gaseous i-C3F7CN, name: heptafluoroisobutyronitrile
functional: ωB97M-V//ωB97X-D3(BJ)
remark: not checked against measurements
AEA to a markedly elongated anion structure: 1.24 eV
anion vertical detachment energy (anion greatly stretched): 3.92 eV

a 5-layer stack of WS2 in AbA CaC AcA CaC AbA stacking, sites lettered from the bottom, anions in capitals
functional: optB86b-vdW
remark: not checked against measurements
VB edge position relative to E_vac on the upper side: -5.389 eV
energy of the conduction band bottom with the top-side vacuum level set to zero: -4.291 eV

SiH3 adsorbed on Mo(110) precovered with 10.7 O per nm², 1.12 nm² cell
functional: r²SCAN+rVV10//rev-vdW-DF2
remark: the same calculation in rev-vdW-DF2 missed its lab check on clean surfaces; the layer rearranges into a higher form than its reference, and a lower one may exist; an adsorbed state may be short-lived; the layer has a lower arrangement that the search missed
E_form using SiH₄ gas and H₂ gas as references: -1.44 eV
ΔE_ads relative to the clean surface (positive = weaker adsorption): 0.92 eV

the reaction Ru(C2H5)(CO)* → Ru(C2H5)* + CO* on Ru(10-11)
functional: RPBE//rev-vdW-DF2
remark: the top lies below the separated reactants or products
activation energy from the adsorbed reactant: -0.12 eV

originally pristine α-quartz SiO₂(0001) siloxane surface that has adsorbed 1.4 HBr per square nanometer, periodic surface cell, 1.44 nm² in area
functional: r²SCAN+rVV10
remark: a rebuilt layer, which a real surface needn't reach
mean QTAIM (Bader) atomic charge in the starting surface, surface O subsequently bonded to 1 added H: -1.68 e
mean net atomic charge (Bader) after modification, surface O with 1 added H neighbours: -1.49 e
mean d(O–Si) of intact back bonds, pre-modification, surface O receiving 1 added H: 1.623 angstrom
final mean length of surviving O–Si back bonds at surface O coordinated by 1 added H: 1.601 angstrom

a-In-Ga-O (cation ratio In:Ga = 1:1), O atom (neighbours Ga at 1.90 Å (which has 5 O), Ga at 2.01 Å (5 O), Ga at 2.07 Å (5 O), In at 2.26 Å (6 O)), defect-free quenched configuration #1, spectral broadening 1 eV, measured ZnO peak used as the energy calibration standard
functional: LAK with a full core hole on r²SCAN geometries
remark: such values missed their lab check; a learned potential made the glass
location of the 5th of 5 maxima in the O K-edge absorption cross-section: 544.2 eV

orthorhombic ZrAu₃ [Pmmn], at the r2SCAN equilibrium geometry, lattice constants ordered a < c < b
functional: LAK
a-axis ρ₀λ figure of merit in the constant-mean-free-path approximation: 16.9 ×10⁻¹⁶ Ω m²
ρ₀λ product along b (constant mean free path approximation): 9.44 ×10⁻¹⁶ Ω m²
resistivity–mean free path product for transport along c, constant-λ approximation: 19.8 ×10⁻¹⁶ Ω m²
ρ×λ figure of merit (constant mean free path, from the isotropic average of the conductivity tensor): 13.9 ×10⁻¹⁶ Ω m²

gas-phase ion-pair formation e⁻ + GaCl2(dmp) → GaCl(dmp)⁺ + Cl⁻ + e⁻, dmp: 3-dimethylaminopropyl
functional: B2GP-PLYP-D3(BJ)//ωB97X-D3(BJ)
remark: not checked against measurements
thermochemical reaction threshold ΔE(0 K): 6.67 eV

cubic Ta [Im3̄m], compression ∥ [110], all other σ_ij = 0
functional: DFT (PBEsol)
remark: not checked against measurements
ideal compressive strength (first maximum of the true stress): 14.3 GPa
nominal compressive strain at the stress maximum: 11.2 %

P21/c monoclinic phase of HfO₂ with Ca dopants at 3.12% of cation sites and charge-neutralizing O vacancies at 1.56% of sites, fully relaxed Hf₃₁CaO₆₃ supercell, one special quasi-random structure
functional: DFT (PBEsol)
remark: not checked against measurements
ΔE relative to the polar Pca2_1 phase: -54.5 meV per formula unit

W (110), bare, reaction MoO2(acac)2 → MoO(acac)2* + O* (MoO2(acac)2 = bis(acetylacetonato)dioxomolybdenum), 1.48 nm² of surface per supercell
functional: r²SCAN+rVV10
remark: other bonds change too; the saddle may be that of another motion
Bader charge of the reacting W atom at the transition state: 0.32 e
Bader charge of the reacting Mo atom at the transition state: 1.59 e
Bader charge of the reacting O atom at the transition state: -1.18 e

fluorinated α-Al2O3(0001), with 15.3 bridging F per nm²
functional: r²SCAN ΔSCF on r²SCAN+rVV10 geometries
remark: its lab check passed, but had no case like this; its calibration, in a metal, may not carry over
vacuum-referenced Al 2p3/2 XPS binding energy of the interior component at a depth of roughly 3 Å (calibrated to a single measured peak): 81.38 eV

NH₂/NH-terminated a-Si₃N₄ (4.3 NH₂ nm⁻², 4.3 NH nm⁻²), etch step (*N)3SiF + HF(g) → (*N)2SiF2 + *NH (HF breaking the Si-N back bond), reacting Si: initial d(Si-F) = 1.60 Å, d(Si-N) = 1.73, 1.76, 1.78 Å, 1.78 Å bond broken, 1.16 nm² supercell
functional: HSE06-D3(BJ)//r²SCAN+rVV10
remark: not checked against measurements; its edge-sharing tetrahedra may be unusually reactive; one patch of a glass that a learned potential made; one site of one small amorphous model; the surface is metastable, as it has a lower form
ΔE (separated reactants → product): -1.93 eV

t-ZrO₂:Cd (P42/nmc) with 9.38% Cd on the cation sublattice and 4.69% charge-compensating V_O on the O sublattice, fully relaxed Zr₂₉Cd₃O₆₁ supercell, one special quasi-random structure
functional: DFT (PBEsol)
remark: the same calculation in r2SCAN+rVV10 missed its lab check; the polar phase is strongly distorted; the tetragonal cell is distorted, and is tetragonal only on average
ΔE relative to the polar Pca2_1 phase: -57.8 meV per formula unit

clean (111) surface of silicon in its 2×2 adatom reconstruction, reaction SnH4(g) → SnH3* + H* (dissociative adsorption; SnH3 goes to the Si adatom and H to the Si rest atom) at an adatom and the nearest rest atom (bare Si and bare Si), slab model with a 1.54 nm² lateral cell
functional: rev-vdW-DF2//r²SCAN+rVV10
remark: r2SCAN+rVV10 missed its lab check on barriers; a barrierless path may exist; a lower path may exist; other bonds change too; the product isn't quite the equation's
reverse reaction barrier: 1.00 eV

CH₃C(NH)NH₂ on the Al/Co-terminated (110) surface of CoAl
functional: rev-vdW-DF2
remark: this method missed its lab check
E_ad (negative = bound): -1.79 eV
formation energy referenced to gas-phase CH₄, NH₃ and H₂: 1.01 eV

La interstitial in hydrogenated amorphous silicon nitride (a-SiN:H, 20 at.% H), charge state q = 0, lowest-energy site per supercell, averaged over supercells
functional: PBEsol on r²SCAN geometries
remark: not checked against measurements; the glass is a bond-switching model; charge or spin leaves the guest in some cells; the guest binds to a flaw of the glass in some cells
solution energy relative to bulk La: -1.91 eV
solution energy relative to a free La atom: -6.65 eV

rutile SnO2 [P42/mnm], Si on Sn's site
functional: HSE06 hybrid DFT
nearest-neighbour distance d_NN of Si (neighbour: O), charge +2: 1.71 angstrom
displacement of Si from the lattice site in charge state +2: 0.30 angstrom
nearest-neighbour distance d_NN of Si (neighbour: O), charge +1: 1.77 angstrom
displacement of Si from the lattice site in charge state +1: 0.18 angstrom

bare (111)-oriented iridium surface, C atom (bonded to 3 H and C; C-C 1.53 Å) of intact adsorbed Ru(EtCp)2, surface concentration Γ = 0.98 nm⁻²
functional: PBEsol ΔSCF on r²SCAN+rVV10 geometries
remark: its lab check passed, but had no case like this; partly dissociated, with a bond stretched by over 18%; at best metastable, as a reacted form is lower; the hole is probably overscreened in this small cell; a charge-transfer final state, so the main line may lie higher
C 1s binding energy (referenced to the Fermi level, calibrated to one measured line): 285.66 eV

monoclinic InGaZnO₄ [P2/m], Ag_Ga center, Ga and Zn ordered in rows, charge +1, spin 1/2, about Cs symmetry, nucleus: In with 6 O at 2.13 to 2.23 Å, 4.86 Å from the atom with the most spin, mean of 2 alike
functional: HSE06 hybrid DFT
remark: the sign means little, as η is near 1
C_Q(¹¹⁵In): 158 MHz
nuclear quadrupole coupling asymmetry η: 0.95

wurtzite GaN alloyed with In at 8.33% of the cation sites, (0001) layer biaxially strained by -3%, one quasi-random Ga₄₄In₄N₄₈ structure, one polar domain
functional: DFT-LDA
remark: not checked against measurements
piezoelectric tensor element e33: 0.55 C/m2
piezoelectric tensor element e31: -0.77 C/m2
piezoelectric tensor element e15: -0.49 C/m2
e31,eff of a substrate-clamped thin film: -0.91 C/m2

C11b MoSi₂ with P substituted on Si sites at the (103)[010] symmetric tilt grain boundary, 1 solute atom per 0.99 nm²
functional: DFT (PBEsol)
remark: not checked against measurements
ΔW_sep per solute atom (Rice-Wang), solute at the most stable site of either fracture surface, negative for embrittlement: -0.82 eV

cubic RuAl [Pm3̄m], nitrogen trapped by the ruthenium vacancy, N adjacent to 2 Al and 3 Ru
functional: PBEsol on rescaled r²SCAN geometries
remark: not checked against measurements
binding energy E_b between the vacancy and the N interstitial (zero-point vibrations omitted, positive if binding is favourable): 0.30 eV
zero-point-corrected vacancy binding energy E_bind of interstitial N (ZPE from r2SCAN, positive when binding is favorable): 0.30 eV

B interstitial at the Σ3 (112)[11̄0] symmetric tilt grain boundary of CsCl-type NiAl, solute coverage 4.98 atoms/nm²
functional: r²SCAN + Landauer transport
remark: this method missed its lab check on pure metals' clean boundaries; may not be converged
solute contribution to the specific grain boundary resistance: 0.33 fΩ m²
resistance–area product (RA): 0.621 fΩ m²
mean reflection coefficient for electrons: 39.4 %
Landauer–Büttiker conductance per unit area: 0.6345 ×10¹⁵ S/m²